Relaxed structures from a DFT study of a vacancy of Se next to a vacancy of Se in ZnSe (F-43m)

They can include metastable forms and reference structures, such as a clean host or a free molecule. Learned potentials proposed many of the starting structures, and made any amorphous part.

A periodic cell (Se126Zn128), relaxed in r2SCAN:
254
Lattice="-11.3332 11.3332 11.3332 11.3332 -11.3332 11.3332 11.3332 11.3332 -11.3332" pbc="T T T"
Zn 8.512 11.339 -8.493
Zn 5.664 5.667 -5.663
Zn 11.344 5.675 -5.659
Zn 8.502 8.501 -5.668
Zn 8.479 14.16 -5.645
Zn 5.676 16.973 -5.64
Se 7.085 7.081 -4.25
Se 4.25 9.914 -4.25
Se 15.59 4.249 -4.237
Se 9.926 4.256 -4.241
Se 12.771 7.081 -4.231
Se 9.921 9.915 -4.249
Se 7.075 12.734 -4.24
Se 4.24 15.574 -4.24
Zn 17.015 2.846 -2.81
Zn 2.833 5.659 -2.824
Zn 8.496 5.667 -2.825
Zn 14.196 5.668 -2.803
Zn 5.667 8.5 -2.831
Zn 11.336 8.499 -2.831
Zn 2.83 11.331 -2.827
Zn 8.502 11.328 -2.826
Zn 5.665 14.16 -2.826
Zn 2.83 16.998 -2.829
Se 4.252 1.42 -1.417
Se 15.585 1.418 -1.42
Se 7.079 4.239 -1.418
Se 12.755 4.243 -1.416
Se 1.401 4.267 -1.392
Se 4.255 7.075 -1.417
Se 9.92 7.082 -1.413
Se 1.412 9.937 -1.411
Se 7.084 9.913 -1.41
Se 4.249 12.747 -1.413
Se 1.412 15.58 -1.411
Se 7.075 15.573 -1.401
Zn 0.003 0.014 0.004
Zn 17.011 0.013 0.003
Zn 2.832 2.844 0.006
Zn 8.503 2.801 -0.029
Zn 14.186 2.843 0.005
Zn 5.657 5.656 0.011
Zn 11.332 5.657 0.001
Zn 2.816 8.481 -0.017
Zn 8.498 8.495 0.005
Zn 14.166 8.489 0.002
Zn 5.657 11.326 0.008
Zn 2.83 14.161 0.003
Zn 8.502 14.16 0.006
Zn 0.002 17.009 -0.004
Zn 0.011 5.68 0.074
Zn -0.131 11.094 0.24
Se 4.251 -1.405 1.414
Se 9.915 -1.409 1.416
Se 1.407 1.438 1.429
Se 7.067 1.429 1.416
Se 12.756 1.42 1.407
Se 18.432 1.433 1.426
Se 9.909 4.233 1.401
Se 4.198 4.292 1.44
Se 15.607 4.266 1.433
Se 7.081 7.078 1.42
Se 12.749 7.077 1.421
Se 1.314 7.205 1.449
Se 4.232 9.919 1.414
Se 9.919 9.914 1.419
Se 1.412 12.744 1.397
Se 7.084 12.744 1.421
Se 4.25 15.584 1.42
Se 1.427 18.421 1.409
Se -1.445 4.397 1.571
Zn 0.01 9.366 1.968
Zn 5.666 -2.824 2.831
Zn 11.338 -2.825 2.831
Zn 2.831 0.016 2.835
Zn 8.492 0.011 2.828
Zn 14.181 0.013 2.83
Zn 11.336 2.834 2.826
Zn -0.003 2.878 2.834
Zn 5.636 2.858 2.829
Zn 17.045 2.867 2.849
Zn 2.74 5.741 2.838
Zn 8.5 5.658 2.831
Zn 14.176 5.677 2.848
Zn 5.655 8.511 2.823
Zn 11.329 8.492 2.841
Zn 8.498 11.328 2.839
Zn 0.041 14.182 2.796
Zn 5.667 14.165 2.834
Zn 2.838 17.003 2.834
Zn 0.004 19.836 2.825
Zn 2.816 11.351 2.852
Zn -3.03 11.521 3.08
Zn -2.483 5.928 3.402
Se 1.314 9.885 4.128
Se 1.418 -1.414 4.249
Se 12.76 -1.409 4.246
Se 18.419 -1.418 4.244
Se 9.914 1.422 4.246
Se 15.602 1.436 4.247
Se 12.75 4.25 4.25
Se 4.233 7.097 4.236
Se -4.248 15.583 4.246
Se -1.412 18.417 4.247
Se 4.254 -4.245 4.252
Se 9.921 -4.247 4.25
Se 7.069 -1.396 4.253
Se -1.416 1.43 4.251
Se 4.206 1.466 4.263
Se 7.078 4.25 4.253
Se -4.201 4.294 4.267
Se 1.277 4.388 4.273
Se 9.917 7.07 4.264
Se -4.082 9.745 4.276
Se 7.081 9.913 4.255
Se 12.749 9.913 4.256
Se -1.374 12.773 4.258
Se 4.255 12.751 4.258
Se 1.423 15.588 4.257
Zn -0.439 5.902 5.431
Zn -2.482 7.931 5.406
Zn 2.745 2.925 5.64
Zn 2.74 8.496 5.592
Zn -5.577 11.238 5.648
Zn 2.833 -2.831 5.668
Zn 8.493 -2.825 5.656
Zn 14.171 -2.834 5.664
Zn -0.008 0.007 5.658
Zn 5.645 0.033 5.662
Zn 11.335 0.005 5.658
Zn 16.998 -0.005 5.664
Zn 8.499 2.836 5.672
Zn 14.163 2.83 5.669
Zn 11.329 5.644 5.689
Zn 5.652 5.682 5.652
Zn 8.5 8.502 5.675
Zn 14.176 8.485 5.657
Zn 0.01 11.259 5.654
Zn 5.657 11.323 5.678
Zn -2.822 14.185 5.676
Zn 2.833 14.158 5.675
Zn 8.496 14.159 5.666
Zn 5.664 16.997 5.667
Se 1.277 7.06 6.945
Se -1.445 9.762 6.936
Se -4.201 7.066 7.04
Se 4.198 9.894 7.042
Se 12.757 -4.257 7.079
Se 7.085 -4.246 7.084
Se 4.25 -1.407 7.087
Se 9.916 -1.414 7.075
Se 1.408 1.435 7.07
Se 7.085 1.415 7.098
Se 12.745 1.412 7.087
Se 9.925 4.213 7.121
Se -1.439 4.276 7.057
Se 4.227 4.267 7.067
Se 7.078 7.08 7.084
Se 12.75 7.084 7.083
Se -7.059 9.9 7.068
Se 9.909 9.932 7.101
Se -4.223 12.721 7.06
Se 1.401 12.725 7.066
Se 7.079 12.752 7.095
Se -7.077 15.571 7.085
Zn 2.745 5.694 8.408
Zn -2.8 11.232 8.408
Zn 11.338 -8.498 8.52
Zn 8.511 -5.676 8.482
Zn 5.655 -2.837 8.495
Zn 11.374 -2.796 8.484
Zn 2.822 0.015 8.491
Zn 8.536 0.016 8.507
Zn 5.651 2.848 8.486
Zn -0.01 2.862 8.472
Zn -2.854 5.646 8.507
Zn 8.499 5.661 8.498
Zn -5.621 8.485 8.467
Zn -0.003 8.5 8.455
Zn 5.636 8.505 8.476
Zn 11.336 8.508 8.5
Zn -8.481 11.328 8.49
Zn 2.832 11.327 8.49
Zn 8.503 11.362 8.533
Zn -5.651 14.144 8.487
Zn 0.005 14.147 8.498
Zn 11.332 2.771 8.563
Se 7.11 -7.06 9.946
Se 9.959 -4.258 9.893
Se 1.425 -1.415 9.918
Se 7.09 -1.408 9.931
Se -1.411 1.427 9.906
Se 4.252 1.417 9.916
Se 7.085 4.235 9.918
Se 1.408 4.264 9.899
Se -7.064 7.087 9.897
Se -1.416 7.082 9.903
Se 4.206 7.071 9.868
Se 9.914 7.087 9.911
Se -9.91 9.927 9.914
Se -4.234 9.908 9.901
Se 1.407 9.905 9.896
Se 7.067 9.917 9.905
Se -1.427 12.699 9.868
Se 9.907 -9.868 9.967
Se 4.303 -4.259 9.969
Se 9.953 1.31 10.024
Zn 8.305 -3.079 11.146
Zn -0.002 0.003 11.331
Zn 5.632 -0.015 11.349
Zn 2.822 2.843 11.319
Zn 8.536 2.827 11.318
Zn -5.669 5.67 11.338
Zn -0.008 5.675 11.327
Zn 5.645 5.672 11.3
Zn -8.485 8.504 11.32
Zn -2.821 8.493 11.327
Zn 2.831 8.498 11.318
Zn 8.492 8.506 11.323
Zn -5.656 11.331 11.32
Zn 0.003 11.329 11.319
Zn 8.533 -8.408 11.435
Zn 5.756 -5.648 11.429
Se 1.425 1.415 12.749
Se 7.09 1.403 12.741
Se 4.25 4.247 12.741
Se 9.916 4.259 12.748
Se 1.418 7.084 12.748
Se 7.069 7.081 12.73
Se 4.251 9.92 12.739
Se 9.915 9.917 12.743
Se 4.253 -1.434 12.768
Se -1.412 4.25 12.752
Se -4.248 7.089 12.752
Se 7.251 -4.275 12.921
Zn 5.704 -2.824 14.158
Zn 2.833 -0.001 14.178
Zn 0.003 2.832 14.167
Zn 5.655 2.839 14.171
Zn -2.831 5.669 14.166
Zn 2.833 5.666 14.165
Zn 8.493 5.678 14.158
Zn 5.666 8.503 14.158
Se 4.28 -4.25 15.583
Se -1.413 1.414 15.585
Se 4.303 1.365 15.592
Se 1.437 4.231 15.586
Se -4.248 4.251 15.585
Se 4.254 7.081 15.578
Zn -0.001 -0.001 17.009
Zn 2.863 2.803 16.998
Zn 0.011 5.66 16.992
Se 1.422 1.416 18.423
Se -1.407 4.241 18.41

A periodic cell (Se126Zn128), relaxed in r2SCAN:
254
Lattice="-11.3332 11.3332 11.3332 11.3332 -11.3332 11.3332 11.3332 11.3332 -11.3332" pbc="T T T"
Se 15.583 7.08 -7.074
Se 12.753 9.911 -7.088
Se 9.919 12.725 -7.1
Se 7.051 15.554 -7.048
Zn 8.505 8.484 -5.679
Zn 11.34 11.312 -5.666
Zn 8.514 14.111 -5.688
Se 7.092 7.067 -4.265
Se 12.737 7.075 -4.26
Se 4.296 9.903 -4.284
Se 9.914 9.909 -4.256
Se 7.093 12.746 -4.256
Se 15.581 4.256 -4.248
Se 4.245 15.578 -4.245
Zn 8.511 5.621 -2.881
Zn 2.894 11.342 -2.887
Zn 17.009 2.857 -2.829
Zn 14.158 5.67 -2.838
Zn 5.68 8.484 -2.839
Zn 11.33 8.486 -2.835
Zn 8.499 11.316 -2.833
Zn 5.681 14.169 -2.836
Se 1.516 9.924 -1.508
Se 4.242 1.437 -1.42
Se 9.925 1.424 -1.417
Se 7.09 4.238 -1.43
Se 12.736 4.241 -1.435
Se 4.268 7.071 -1.422
Se 9.905 7.059 -1.442
Se 15.565 7.095 -1.424
Se 7.085 9.911 -1.416
Se 12.738 9.914 -1.419
Se 9.906 12.739 -1.406
Se 4.278 12.764 -1.43
Se 1.419 15.581 -1.416
Se 4.235 18.408 -1.404
Se 1.414 21.25 -1.414
Zn 0.002 0.003 -0.001
Zn 5.654 0.017 -0.002
Zn 11.335 0.001 -0.002
Zn 8.498 2.833 -0.001
Zn 14.152 2.827 -0.016
Zn 2.825 2.871 -0.008
Zn 5.679 5.661 -0.011
Zn 11.323 5.658 -0.014
Zn 16.971 5.686 -0.014
Zn 2.821 8.483 -0.024
Zn 8.504 8.486 -0.01
Zn 5.66 11.33 0.004
Zn 11.332 11.321 0.013
Zn 2.894 14.22 -0.009
Zn -0.005 16.982 0.009
Zn 2.82 19.833 0.013
Zn 0.144 11.16 0.17
Se 4.249 -1.414 1.415
Se 9.919 -1.403 1.424
Se 15.583 -1.414 1.414
Se 1.422 1.428 1.413
Se 7.074 1.424 1.417
Se 12.747 1.414 1.417
Se 18.411 1.427 1.405
Se 9.913 4.247 1.417
Se 15.565 4.247 1.41
Se -1.379 4.262 1.382
Se 4.235 4.279 1.422
Se 7.088 7.079 1.416
Se 12.731 7.082 1.407
Se 4.238 9.923 1.411
Se 9.908 9.909 1.425
Se 7.085 12.75 1.423
Se 1.515 12.839 1.408
Se 4.296 15.617 1.43
Se 1.416 18.407 1.421
Se 1.33 7.191 1.451
Zn 0.133 9.484 1.857
Zn 5.658 -2.828 2.848
Zn 11.33 -2.831 2.844
Zn 2.834 0.001 2.833
Zn 8.489 0.008 2.843
Zn 14.154 -0.012 2.833
Zn 19.823 -0.017 2.8
Zn -0.021 2.807 2.826
Zn 11.317 2.82 2.835
Zn 16.949 2.8 2.821
Zn 5.659 2.854 2.831
Zn 14.121 5.646 2.819
Zn 8.498 5.664 2.838
Zn 2.818 5.78 2.772
Zn 5.671 8.525 2.809
Zn 11.322 8.489 2.845
Zn 8.504 11.343 2.848
Zn -0.018 14.105 2.825
Zn 5.68 14.173 2.85
Zn 2.829 16.986 2.845
Zn -0.003 19.822 2.832
Zn 2.821 11.358 2.851
Se -1.501 12.566 4.023
Se 1.331 9.884 4.145
Se 18.428 -1.427 4.228
Se 4.267 1.407 4.248
Se 1.446 4.248 4.197
Se 4.263 7.097 4.237
Se 1.401 15.561 4.239
Se -1.417 18.403 4.239
Se 9.916 -4.239 4.263
Se 7.081 -1.414 4.258
Se 12.749 -1.421 4.259
Se 9.911 1.411 4.26
Se 15.569 1.405 4.258
Se 7.086 4.245 4.26
Se 12.728 4.239 4.254
Se 9.916 7.066 4.268
Se 15.509 7.068 4.266
Se 7.088 9.918 4.255
Se 12.731 9.926 4.252
Se 4.268 12.756 4.263
Zn -0.001 11.387 5.515
Zn -2.792 14.042 5.519
Zn 17.022 -0.012 5.641
Zn 2.819 8.561 5.555
Zn 5.679 -5.651 5.69
Zn 11.33 -5.655 5.691
Zn 2.837 -2.837 5.675
Zn 8.504 -2.817 5.69
Zn 14.162 -2.844 5.68
Zn 5.681 -0.003 5.696
Zn 11.328 -0.008 5.684
Zn 2.865 2.813 5.656
Zn 8.499 2.824 5.69
Zn 14.147 2.833 5.67
Zn 11.313 5.635 5.698
Zn 5.67 5.672 5.661
Zn 16.93 5.68 5.654
Zn 8.498 8.495 5.67
Zn 14.121 8.514 5.688
Zn 5.679 11.345 5.673
Zn 2.833 14.171 5.661
Zn -5.654 16.976 5.652
Zn -0.003 16.976 5.655
Zn 0.362 5.329 6.004
Zn -3.209 8.865 6.016
Se 1.393 12.735 7.041
Se -1.438 15.517 7.01
Se 9.895 -7.009 7.15
Se 7.089 -4.23 7.109
Se 12.735 -4.239 7.105
Se 4.247 -1.417 7.094
Se 9.916 -1.409 7.102
Se 1.407 1.426 7.07
Se 7.098 1.406 7.115
Se 12.752 1.417 7.086
Se -1.446 4.238 7.095
Se 9.927 4.203 7.131
Se 4.247 4.254 7.079
Se -4.283 7.048 7.113
Se 1.446 7.136 7.086
Se 7.086 7.074 7.089
Se 12.728 7.079 7.095
Se 4.235 9.912 7.056
Se 9.913 9.917 7.087
Se -1.379 9.952 7.072
Se -4.241 12.742 7.051
Se 7.09 12.764 7.096
Zn 11.328 -8.46 8.504
Zn 14.166 -5.66 8.496
Zn 5.693 -2.806 8.535
Zn 2.823 -0.003 8.497
Zn 0 2.8 8.533
Zn 5.668 2.826 8.507
Zn 8.499 5.643 8.51
Zn 2.865 5.678 8.521
Zn 14.147 5.663 8.501
Zn -5.718 8.512 8.535
Zn -0.021 8.507 8.527
Zn 5.659 8.503 8.481
Zn 11.317 8.498 8.514
Zn 2.825 11.342 8.463
Zn 8.498 11.335 8.501
Zn -2.831 11.366 8.506
Zn -5.657 14.163 8.477
Zn -0.005 14.163 8.461
Zn 8.542 -5.518 8.625
Zn 11.315 -2.826 8.56
Zn 8.514 -0.011 8.57
Zn 11.324 2.751 8.583
Zn -2.819 5.688 8.557
Se 7.092 -7.051 9.925
Se 12.726 -7.04 9.933
Se 4.217 1.429 9.905
Se 7.099 4.218 9.928
Se -4.24 4.257 9.921
Se 1.407 4.264 9.908
Se -1.415 7.101 9.942
Se 4.267 7.085 9.927
Se 9.91 7.073 9.922
Se -4.256 9.929 9.907
Se 1.422 9.921 9.906
Se 7.075 9.917 9.91
Se 4.242 12.754 9.897
Se 7.095 -1.418 9.966
Se 9.99 1.29 10.043
Se 9.831 -4.022 10.1
Zn 8.503 -8.505 11.301
Zn 11.333 -5.513 11.28
Zn 2.832 -2.823 11.343
Zn 5.668 0.03 11.304
Zn 2.823 2.837 11.337
Zn 8.514 2.762 11.345
Zn 5.682 5.638 11.337
Zn -5.644 5.692 11.346
Zn 2.834 8.5 11.333
Zn 8.489 8.491 11.326
Zn 5.654 11.336 11.317
Zn -2.834 2.833 11.35
Zn 0.006 5.666 11.355
Zn -2.844 8.533 11.351
Zn 8.568 -2.282 11.885
Se 7.047 -4.213 12.741
Se 9.916 4.231 12.743
Se 7.081 7.075 12.748
Se 9.919 9.91 12.736
Se 4.255 -1.418 12.752
Se 1.405 1.419 12.753
Se 7.096 1.366 12.753
Se 4.247 4.239 12.751
Se -1.419 4.256 12.758
Se -4.238 7.106 12.761
Se 1.42 7.089 12.756
Zn 8.571 -0.553 13.623
Zn 8.125 -6.014 13.802
Zn 5.694 2.798 14.139
Zn 5.609 -2.878 14.212
Zn 2.832 -0.01 14.157
Zn -0.003 2.835 14.18
Zn 8.504 5.643 14.15
Zn -2.829 5.68 14.183
Zn 2.837 5.658 14.17
Zn 5.659 8.485 14.161
Se 7.046 -1.408 15.548
Se -1.428 1.442 15.608
Se 4.232 1.425 15.572
Se 7.09 4.225 15.564
Se -4.241 4.266 15.6
Se 1.404 4.26 15.592
Se 4.25 7.074 15.587
Zn -0.01 0.014 17.009
Zn 5.638 0.015 16.982
Zn 2.825 2.839 16.997
Zn -2.823 2.882 17.046
Se 4.231 -1.41 18.42
Se 1.403 1.436 18.426
Se 4.248 4.249 18.411
Zn 2.818 0.017 19.84
Se -1.408 1.418 21.243

A periodic cell (Se126Zn128), relaxed in HSE06:
254
Lattice="-11.4021 11.4021 11.4021 11.4021 -11.4021 11.4021 11.4021 11.4021 -11.4021" pbc="T T T"
Zn 8.55 11.411 -8.552
Se 9.98 7.127 -7.127
Zn 5.695 5.699 -5.696
Zn 11.407 5.703 -5.7
Zn 8.549 8.553 -5.708
Zn 14.247 8.551 -5.707
Zn 8.504 14.25 -5.737
Zn 5.707 17.072 -5.67
Se 9.984 4.277 -4.271
Se 15.68 4.271 -4.266
Se 7.129 7.124 -4.28
Se 12.835 7.125 -4.27
Se 4.279 9.975 -4.277
Se 9.976 9.979 -4.281
Se 7.121 12.826 -4.274
Zn 11.396 8.55 -2.857
Zn 5.704 8.551 -2.853
Zn 8.545 11.399 -2.854
Zn 17.116 2.862 -2.827
Zn 2.848 5.694 -2.837
Zn 8.55 5.699 -2.85
Zn 14.259 5.695 -2.839
Zn 2.849 11.396 -2.843
Zn 5.691 14.251 -2.849
Se 4.274 1.429 -1.425
Se 1.405 4.299 -1.395
Se 7.13 4.26 -1.433
Se 12.822 4.263 -1.432
Se 4.291 7.115 -1.429
Se 9.978 7.123 -1.427
Se 1.432 9.985 -1.419
Se 7.126 9.975 -1.423
Se 12.82 9.978 -1.431
Se 4.277 12.825 -1.422
Se 9.97 12.82 -1.418
Se 1.417 15.669 -1.413
Se 7.121 15.676 -1.424
Zn -0.002 0.021 0.005
Zn 17.114 0.022 0.007
Zn 8.561 2.81 -0.039
Zn 2.846 2.863 0.001
Zn 14.258 2.854 0.003
Zn 5.707 5.689 0
Zn 11.398 5.687 -0.003
Zn 2.845 8.525 -0.019
Zn 8.552 8.548 -0.002
Zn 14.229 8.537 -0.008
Zn 5.692 11.396 0.006
Zn 11.396 11.394 0.008
Zn 2.849 14.245 0.007
Zn 8.545 14.256 0.004
Zn 0.002 17.108 0.002
Zn 5.694 17.106 -0.003
Zn -0.005 5.701 0.094
Zn -0.1 11.153 0.249
Se 4.276 -1.416 1.418
Se 15.678 -1.417 1.416
Se 21.378 -1.419 1.423
Se 7.121 1.427 1.416
Se 12.824 1.421 1.414
Se 1.412 1.454 1.438
Se 18.538 1.452 1.437
Se 4.25 4.304 1.436
Se 9.968 4.253 1.406
Se 15.678 4.28 1.438
Se 7.132 7.12 1.424
Se 12.817 7.116 1.429
Se 4.263 9.979 1.424
Se 9.975 9.969 1.433
Se 1.432 12.822 1.417
Se 7.126 12.825 1.427
Se -1.424 15.681 1.431
Se 4.279 15.68 1.427
Se 1.431 18.532 1.424
Se 1.35 7.228 1.454
Se -1.486 4.464 1.61
Zn 0.031 9.394 2.008
Zn 5.696 -2.845 2.845
Zn 11.401 -2.843 2.848
Zn 17.099 -2.844 2.846
Zn 2.844 0.011 2.843
Zn 8.55 0.004 2.843
Zn 14.259 0.01 2.849
Zn 11.402 2.848 2.843
Zn -0.057 2.892 2.822
Zn 5.695 2.867 2.838
Zn 8.559 5.691 2.845
Zn 2.822 5.798 2.824
Zn 5.709 8.571 2.832
Zn 0.038 14.259 2.82
Zn -0.001 19.957 2.843
Zn 17.134 2.888 2.876
Zn 14.257 5.709 2.867
Zn 11.396 8.54 2.862
Zn 2.845 11.422 2.877
Zn 8.552 11.404 2.855
Zn 5.704 14.255 2.851
Zn -2.853 17.107 2.853
Zn 2.854 17.102 2.851
Zn -3.106 11.64 3.12
Zn -2.625 6.166 3.417
Se 1.434 4.292 4.248
Se 1.35 9.948 4.174
Se 4.277 -4.273 4.277
Se 9.98 -4.275 4.275
Se 1.425 -1.42 4.271
Se 7.127 -1.424 4.273
Se 12.833 -1.423 4.273
Se 18.526 -1.422 4.271
Se -1.427 1.434 4.275
Se 4.284 1.428 4.272
Se 9.976 1.424 4.273
Se 15.682 1.439 4.275
Se -4.247 4.33 4.274
Se 7.132 4.27 4.278
Se 12.82 4.272 4.277
Se 4.293 7.137 4.265
Se 9.976 7.109 4.293
Se -4.221 9.883 4.285
Se 7.132 9.978 4.282
Se 12.817 9.974 4.286
Se -1.391 12.842 4.287
Se 4.291 12.832 4.288
Se -4.278 15.674 4.276
Se 1.431 15.678 4.282
Zn -2.625 7.985 5.236
Zn 2.822 8.578 5.605
Zn 11.407 -5.702 5.7
Zn 8.55 -2.853 5.698
Zn 14.256 -2.85 5.702
Zn -0.005 0.005 5.693
Zn 5.712 0.002 5.703
Zn 11.404 -0.002 5.697
Zn 17.097 0.003 5.698
Zn 8.56 2.847 5.709
Zn 14.24 2.843 5.707
Zn 2.865 2.85 5.692
Zn 5.711 5.706 5.697
Zn 11.398 5.675 5.727
Zn 14.257 8.536 5.693
Zn 8.559 8.557 5.711
Zn -5.674 11.344 5.692
Zn -0.005 11.309 5.701
Zn 5.707 11.402 5.714
Zn 2.848 14.239 5.708
Zn -2.845 14.264 5.716
Zn 8.55 14.252 5.703
Zn 5.695 17.099 5.703
Zn 0.182 5.484 5.918
Se -1.486 9.792 6.938
Se 7.124 -4.276 7.131
Se 12.833 -4.282 7.126
Se 4.269 -1.418 7.121
Se 9.978 -1.43 7.123
Se 1.424 1.436 7.119
Se 7.14 1.416 7.142
Se 12.819 1.414 7.136
Se -1.467 4.253 7.149
Se 4.283 4.278 7.124
Se 15.654 4.265 7.138
Se -4.247 7.129 7.073
Se 7.132 7.124 7.132
Se 12.82 7.125 7.131
Se 1.434 7.154 7.111
Se 4.25 9.966 7.098
Se 9.968 9.996 7.149
Se -4.261 12.797 7.105
Se 1.405 12.797 7.103
Se 7.13 12.836 7.142
Se -7.125 15.668 7.132
Se 9.987 4.233 7.169
Zn -2.814 11.28 8.433
Zn 8.557 -5.716 8.541
Zn 5.672 -2.859 8.537
Zn 11.44 -2.819 8.545
Zn 2.842 0.003 8.549
Zn -5.671 8.526 8.515
Zn -0.057 8.581 8.51
Zn 5.695 8.564 8.535
Zn -8.547 11.4 8.549
Zn 2.846 11.401 8.54
Zn -5.689 14.229 8.54
Zn -0.001 14.224 8.545
Zn 11.401 -8.545 8.581
Zn 8.597 0.012 8.563
Zn -0.005 2.833 8.569
Zn 5.711 2.85 8.552
Zn 11.399 2.78 8.623
Zn -2.898 5.737 8.554
Zn 2.865 5.71 8.552
Zn 8.56 5.693 8.555
Zn 14.24 5.696 8.559
Zn 11.402 8.56 8.555
Zn 8.561 11.441 8.593
Se -4.267 9.965 9.95
Se 1.412 9.964 9.949
Se -1.441 12.765 9.916
Se 9.961 -9.915 10.04
Se 7.141 -7.105 10.007
Se 4.289 -4.282 10
Se 10.012 -4.287 9.962
Se 7.109 -1.405 9.97
Se 4.274 1.428 9.975
Se 1.424 4.284 9.967
Se 7.14 4.26 9.986
Se -7.122 7.128 9.963
Se -1.427 7.127 9.968
Se 4.284 7.131 9.975
Se 9.976 7.129 9.979
Se -9.98 9.989 9.982
Se 7.121 9.987 9.976
Se 4.274 12.827 9.974
Se 10.018 1.306 10.096
Zn 8.296 -3.12 11.165
Zn 5.654 -0.016 11.419
Zn 8.597 2.839 11.391
Zn 2.842 2.853 11.399
Zn -0.005 5.709 11.398
Zn 5.712 5.7 11.401
Zn -8.545 8.554 11.392
Zn -2.852 8.552 11.394
Zn 2.844 8.56 11.392
Zn 8.55 8.559 11.398
Zn -5.69 11.396 11.381
Zn -0.002 11.398 11.381
Zn 8.588 -8.432 11.525
Zn 5.729 -5.692 11.46
Se 4.233 -1.423 12.826
Se 1.418 1.431 12.826
Se 7.109 1.433 12.807
Se -1.427 4.282 12.825
Se 4.269 4.281 12.821
Se -4.278 7.131 12.824
Se 1.425 7.131 12.823
Se 7.127 7.129 12.826
Se -1.427 9.98 12.821
Se 7.181 -4.285 12.921
Zn 5.687 -2.82 14.222
Zn 2.827 0.008 14.267
Zn -0.006 2.857 14.255
Zn 5.672 2.866 14.261
Zn -2.853 5.708 14.251
Zn 2.845 5.708 14.254
Se 4.293 -4.275 15.678
Se -1.424 1.427 15.681
Se 4.289 1.403 15.685
Se -4.273 4.28 15.681
Se 1.432 4.27 15.679
Se 4.277 7.126 15.675
Zn -0.004 0.003 17.117
Zn 2.857 2.839 17.109
Se 4.276 -1.437 18.525
Se 1.42 1.432 18.542
Se -1.418 4.271 18.527
